First-principles data

[B3LYP-D4/C-PCM] Si(NH2)3-NH2 cluster model of silicon nitride at the second transition state of H3PO4-mediated Si–N bond hydrolysis in water, 3 further explicit waters, etchant at 1 mol/L, associative path; at this point: H transfer: Si(central)–N(leaving) bond length = 1.919 Å, magnitude of the imaginary vibrational frequency = 832 cm-1
[B3LYP-D4/C-PCM] fourth transition state in the aqueous cleavage of the Si-N bond of Si(NH2)2F-NHSiH3 (a cluster model of silicon nitride) by acid hydrolysis with H3O⁺, 1 further explicit water, etchant at 1 mol/L, associative path; at this point: Si-N breaks: Si(central)–N(leaving) bond length = 3.083 Å, magnitude of the imaginary vibrational frequency = 110 cm-1
[B3LYP-D4/C-PCM] fourth intermediate in the aqueous cleavage of the Si-N bond of Si(NH2)F2-NH2 (a cluster model of silicon nitride) by water (helped by H3PO4), 3 further explicit waters, etchant at 1 mol/L, associative path; at this point: adduct: Si(central)–N(leaving) bond length = 1.922 Å
[ωB97X-D3(BJ)] gaseous Si(NH2)2, name: diamidosilicon: central atom–ligand distance d(Si–N) = 1.718 Å, θ(N–Si–N) = 100 deg
[ωB97X-D3(BJ)] the gas-phase reaction Si(CH3)3(N(CH3)2) + SiF(OH)(OSiH3)2 → Si(CH3)3(OSiF(OSiH3)2) + HN(CH3)2, second reactant: a molecular model of a silanol beside a fluoride; surface modeled: silica: bond length r(Si–N) (reactant 1, reacting bond) = 1.74 Å, Si–N Mayer bond order in the first reactant (reacting bond) = 1.07, first reactant's Hirshfeld charge on silicon = 0.41 e, second reactant's reacting H–O bond length = 0.96 Å, second-reactant Mayer bond order for the H–O bond that undergoes reaction = 0.93
[B3LYP-D4/C-PCM] first intermediate in the aqueous cleavage of the Si-N bond of Si(NHSiH3)2F-NHSiH3 (a cluster model of silicon nitride) by water (helped by NH4⁺), 3 further explicit waters, etchant at 1 mol/L, associative path; at this point: adduct: Si(central)–N(leaving) bond length = 1.761 Å, interatomic distance between Si and O in the new bond = 1.925 Å, entering group–reaction centre–leaving group bond angle = 90 deg
[B3LYP-D4/C-PCM] the second transition state in the aqueous cleavage of the Si-N bond of SiF3-N(SiH3)2 (a cluster model of silicon nitride) by HF with HCl, 3 further explicit waters, etchant at 1 mol/L, its parts already together, associative path; at this point: H transfer: Si(central)–N(leaving) bond length = 1.800 Å, magnitude of the imaginary vibrational frequency = 1037 cm-1
[ωB97X-D3(BJ)] intermediate of the gas-phase reaction HN(CH3)2 + Si(OH)(OSiH3)3 → H2O + Si(OSiH3)3(N(CH3)2), singlet, whose only reacting bonds are the old H-N and the new Si-N; second reactant: a molecular model of a lone silanol; surface modeled: silica: silicon–nitrogen distance for the bond that the reaction forms = 1.84 Å, MBO(Si–N) for the bond formed during the reaction = 0.83
[B3LYP-D4/C-PCM] first intermediate in the aqueous cleavage of the Si-N bond of Si(OSi(OH)3)(OH)2-NHSiH3 (a cluster model of nitride with silica on it) by OH⁻, 3 further explicit waters, etchant at 1 mol/L, associative path; at this point: adduct: Si(central)–N(leaving) bond length = 1.760 Å
[B3LYP-D4/C-PCM] aqueous Si–N cleavage intermediate of Si(OH)3-N(CH3)2 (cluster model for SiCN) with HF2⁻ as the attacking species, 3 further explicit waters, etchant at 1 mol/L, associative path; at this point: adduct: Si(central)–N(leaving) bond length = 1.971 Å, interatomic distance between Si and F in the new bond = 1.723 Å, entering group–reaction centre–leaving group bond angle = 180 deg
[ωB97X-D3(BJ)] protolytic elimination of HCl from SiCl(CH3)3 + N2H4 to form Si(CH3)3(NHNH2) in the gas phase: distance between the newly bonded Si and N atoms in the first product = 1.74 Å, Si-N Mayer BO (bond formed, product 1) = 1.11, Hirshfeld partial charge on the Si atom of the first product = 0.41 e, interatomic distance R(H-Cl) of the newly created bond in the second product = 1.28 Å, H-Cl Mayer BO (bond formed, product 2) = 0.99
[ωB97X-D3(BJ)] reactant complex of the gas-phase reaction Si(CH3)2(N(CH3)2)2 + cyclo[OSiH2OSiH2] → Si(CH3)2(N(CH3)2)(OSiH2OSiH2N(CH3)2), singlet; second reactant: a molecular model of a siloxane ring of two Si; surface modeled: silica: d(Si–N) for the bond broken by the reaction = 1.83 Å, bond order (Mayer) of the Si–N bond broken on going from reactants to products = 0.79, d(Si–O) for the bond broken by the reaction = 1.71 Å, bond order (Mayer) of the Si–O bond broken on going from reactants to products = 0.94, silicon–oxygen distance for the bond that the reaction forms = 3.09 Å, MBO(Si–O) for the bond formed during the reaction = 0.03
[B3LYP-D4/C-PCM] second transition state in the aqueous cleavage of the Si-N bond of Si(OSiH3)3-NHSiH3 (a cluster model of silicon oxynitride) by H3PO4, 3 further explicit waters, etchant at 1 mol/L, associative path; at this point: Si-N breaks: Si(central)–N(leaving) bond length = 2.545 Å, magnitude of the imaginary vibrational frequency = 116 cm-1
[B3LYP-D4/C-PCM] first transition state in the aqueous cleavage of the Si-N bond of Si(NH2)2F-NHSiH3 (a cluster model of silicon nitride) by F⁻, no further explicit waters, etchant at 1 mol/L, associative path; at this point: Si-F forms: Si(central)–N(leaving) bond length = 1.717 Å, magnitude of the imaginary vibrational frequency = 107 cm-1, Si···F distance for the bond being formed = 2.570 Å, angle between the incoming and leaving groups at the reaction center = 75 deg
[B3LYP-D4/C-PCM] first intermediate in the aqueous cleavage of the Si-N bond of Si(NH2)3-NHSi(CH3)3 (a cluster model of SiCN) by acid hydrolysis with H3O⁺, 3 further explicit waters, etchant at 1 mol/L, associative path; at this point: adduct: Si(central)–N(leaving) bond length = 1.749 Å, interatomic distance between Si and O in the new bond = 1.921 Å, entering group–reaction centre–leaving group bond angle = 91 deg
[ωB97X-D3(BJ)] transition state of the gas-phase reaction Si(CH3)3(N(CH3)2) + cyclo[OSiH2OSiH2] → Si(CH3)3(OSiH2OSiH2N(CH3)2), singlet path; second reactant: a molecular model of a siloxane ring of two Si; surface modeled: silica: incipient Si–N bond distance = 1.84 Å, Mayer bond index for the forming Si-N bond = 0.80
[B3LYP-D4/C-PCM] 2nd Si-N scission intermediate (Si nitride model cluster: SiF3-NHSiH3, etchant: H2SO4, solvent: water), 3 further explicit waters, etchant at 1 mol/L, its parts already together, associative path; at this point: adduct: Si(central)–N(leaving) bond length = 1.942 Å, interatomic distance between Si and O in the new bond = 1.675 Å, entering group–reaction centre–leaving group bond angle = 84 deg
[B3LYP-D4/C-PCM] the first transition state in the aqueous cleavage of the Si-N bond of Si(OH)3-NHSiH3 (a cluster model of silicon nitride) by water (helped by acetic acid), 3 further explicit waters, etchant at 1 mol/L, associative path; at this point: Si-O forms: Si(central)–N(leaving) bond length = 1.871 Å, magnitude of the imaginary vibrational frequency = 141 cm-1, Si···O distance for the bond being formed = 2.329 Å, angle between the incoming and leaving groups at the reaction center = 176 deg
[B3LYP-D4/C-PCM] third intermediate in the aqueous cleavage of the Si-N bond of SiF3-NH2 (a cluster model of silicon nitride) by acid hydrolysis with H3O⁺, 3 further explicit waters, etchant at 1 mol/L, associative path; at this point: adduct: Si(central)–N(leaving) bond length = 1.924 Å, interatomic distance between Si and O in the new bond = 1.666 Å, entering group–reaction centre–leaving group bond angle = 88 deg
[B3LYP-D4/C-PCM] TS1 (aqueous Si–N cleavage by HF2⁻, Si(CH3)2(NH2)-NHSiH3 cluster model of SiCN), 3 further explicit waters, etchant at 1 mol/L, associative path; at this point: Si-F forms: Si(central)–N(leaving) bond length = 1.726 Å, magnitude of the imaginary vibrational frequency = 140 cm-1, Si···F distance for the bond being formed = 2.234 Å, angle between the incoming and leaving groups at the reaction center = 80 deg
[B3LYP-D4/C-PCM] the second transition state in the aqueous cleavage of the Si-N bond of Si(NH2)2(OH)-NHSiH3 (a cluster model of silicon nitride) by OH⁻, 3 further explicit waters, etchant at 1 mol/L, associative path; at this point: H transfer: Si(central)–N(leaving) bond length = 1.971 Å, magnitude of the imaginary vibrational frequency = 975 cm-1
[B3LYP-D4/C-PCM] intermediate in the aqueous cleavage of the Si-N bond of Si(NHSiH3)2(NH2)-NH2 (a cluster model of silicon nitride) by H3PO4, 3 further explicit waters, etchant at 1 mol/L, associative path; at this point: adduct: Si(central)–N(leaving) bond length = 1.986 Å, interatomic distance between Si and O in the new bond = 1.670 Å, entering group–reaction centre–leaving group bond angle = 85 deg
[ωB97X-D3(BJ)] gas-phase reaction RuO4 + Si(NH2)(OSiH3)3 → RuO3(OSi(OSiH3)3)(NH2), second reactant: a molecular model of an amino group on oxide; surface modeled: silicon oxynitride (remark: a species has a lower, rearranged form): Si–N distance in the product (broken bond) = 3.92 Å, Mayer bond order of the broken Si-N bond in the product = 0.00, r(Ru–N) for the bond formed in the product = 1.91 Å, Mayer bond order of the product's new ruthenium–nitrogen bond = 1.16, r(Si–O) for the bond formed in the product = 1.63 Å, Mayer bond order of the product's new silicon–oxygen bond = 1.14
[B3LYP-D4/C-PCM] third transition state in the aqueous cleavage of the Si-N bond of Si(NH2)(OH)2-NH2 (a cluster model of silicon nitride) by F⁻, 3 further explicit waters, etchant at 1 mol/L, associative path; at this point: H transfer: Si(central)–N(leaving) bond length = 2.066 Å, magnitude of the imaginary vibrational frequency = 583 cm-1